- Li3SmBi2 (P-3m1): LDA+U density of states N(E) averaged over approximately E_F ± 0.2 eV 0.540 states/eV per atom, spin polarization near the Fermi level 28.31 %, largest on-site spin moment 5.669 μ_B
- Nb3Rh7 (C2/m): GGA-PBEsol density of states N(E) averaged over approximately E_F ± 0.2 eV 0.701 states/eV per atom, G_H 131.4 GPa, polycrystalline Young's modulus (Hill) 339.1 GPa, Poisson's ratio (Voigt–Reuss–Hill average) 0.290, isotropic aggregate V_P 6.239 km s⁻¹, transverse sound velocity v_t of the polycrystalline aggregate 3.393 km s⁻¹
- TiPt2Al4(0001) surface (R-3m), 13.8 Å slab: HSE12s density of states N(E) averaged over approximately E_F ± 0.2 eV 0.179 states/eV per atom, spin polarization near the Fermi level -12.36 %, largest on-site spin moment 0.834 μ_B
- RuRh2Co2Al5(010) surface (Cm), 4.1 Å slab: r2SCAN+rVV10 density of states N(E) averaged over approximately E_F ± 0.2 eV 0.473 states/eV per atom, spin polarization near the Fermi level 5.12 %, largest on-site spin moment 1.675 μ_B
- Sr2Ga3(001) surface (Cmcm), 6.5 Å slab: GGA-PBEsol density of states N(E) averaged over approximately E_F ± 0.2 eV 0.891 states/eV per atom
- NbPtSi(110) surface (Pnma), 9.8 Å slab: GGA-PBEsol density of states N(E) averaged over approximately E_F ± 0.2 eV 0.725 states/eV per atom
- Ti2NbIn(110) surface (Fm-3m), 6.9 Å slab: GGA-PBEsol density of states N(E) averaged over approximately E_F ± 0.2 eV 1.553 states/eV per atom
- W4Mn(100) surface (I4/m), 6.9 Å slab: GGA-PBEsol density of states N(E) averaged over approximately E_F ± 0.2 eV 0.904 states/eV per atom, largest on-site spin moment 0.000 μ_B, spin polarization near the Fermi level -14.73 %